1. magnesia (MgO), Na_{Mg}-V_{Mg} complex, charge +1, spin 2, about C2v symmetry, nucleus: Na with 6 O at 2.21 to 2.25 Å, part of the defect, 2.25 Å from the atom with the most spin: hybrid DFT (HSE06) quadrupole coupling eQVzz/h of ²³Na -2.18 MHz, field-gradient asymmetry η 0.31, net spin on the atom (in its Voronoi cell) -0.002 electrons, net s spin on the atom (in its PAW sphere) -0.001 electrons, net p spin on the atom (in its PAW sphere) -0.001 electrons
2. gaseous As(SH)2, name: bis(sulfanyl)arsenic: binary-encounter-Bethe (BEB) theory on G0W0 levels//ωB97X-D3(BJ) (remark: this method missed its lab check) peak total electron-impact ionization cross section 13.1 Å²
3. B at the bcc W Σ11 (332)[1-10] symmetric tilt boundary, one impurity atom per 0.94 nm²: DFT (r2SCAN) (remark: only its sign was checked against measurements) Rice-Wang change in the work of separation per solute atom (negative if embrittling) (solute at its most stable site on either fracture surface) 0.40 eV, change in the work of separation per area (solute at its most stable site on either fracture surface) 0.07 J/m²
4. niobium disilicide (NbSi2) (P6222, #180), Ru_{Si}, chemical-potential range limited by precipitation of the pure elements or by vacancies forming spontaneously, without other compounds as competing phases: RPBE on r²SCAN geometries (remark: not checked against measurements) solution energy (Nb-rich, Ru from bulk Ru) 0.96 eV, solution energy (Si-rich, Ru from bulk Ru) 1.75 eV
5. β-Ga2O3(010) fluorinated with 2.9 terminal F and 8.7 bridging F per nm², C atom (in C3H9Si; bonded to 3 H and Si; one of 3 alike) of reacted SiMe3Cl (split into C3H9Si (on F) and Cl (on Ga)), at a coverage of 0.73/nm²: r²SCAN on r²SCAN+rVV10 geometries (remark: the surface is metastable, as it has a lower form; other products may be lower) Bader charge of C (ground state) -0.72 e, Bader charge of C (with the core hole, counting its charge) -1.43 e, adsorbate's gain of Bader electrons with the core hole (which overstates the charge transfer) 0.08, range of the initial-state C 1s shifts over the like atoms (highest less lowest) 0.25 eV
6. single-layer GaInS2Se with the α-In2Se3 structure, layer sequence S–Ga–Se–In–S from the bottom, the polar form is the one with its fourfold metal below, lowest form kept from a search in a 1×1 cell, on the polar form's lattice, space group P3m1: r²SCAN+rVV10 (remark: not checked against measurements; only roughly relaxed, and may have returned to the polar or another known form) energy relative to the polar form -2.00 meV per 5-atom cell, magnitude of the electrostatic potential step across it 1.53 V, thickness between its outer atomic planes 6.28 Å
7. amorphous Ga-Zn-O with Ga:Zn = 1:1, Ga atom (bonded to 4 O; 3.66 Å from the defect) at an O vacancy (charge +2; the missing O was bonded to 2 Ga and 1 Zn; nearest metals Zn at 2.1 Å, Ga at 2.1 Å, Ga at 2.5 Å, Ga at 3.1 Å and Ga at 3.7 Å): DFT (r2SCAN) (remark: such values missed their lab check; a learned potential made the glass; includes a lasting rearrangement of the glass) quadrupole coupling C_Q of ⁷¹Ga -13.4 MHz, field-gradient asymmetry η 0.33
8. amorphous In-Ga oxide (In:Ga = 1:1), In atom (bonded to 6 O; 3.92 Å from the defect) at two interstitial H from a split H2 (charge 0; as one H on metal and a hydroxyl; the metals nearest to either H are In at 1.8 Å, Ga at 2.3 Å, In at 2.7 Å, In at 2.7 Å and In at 2.8 Å): DFT (r2SCAN) (remark: not checked against measurements; a learned potential made the glass; with the core hole its sign may differ) initial-state In 1s binding-energy shift (relative to its element's mean in the defect-free film) 0.21 eV, initial-state In 1s binding-energy shift (relative to the same atom without the defect) 0.00 eV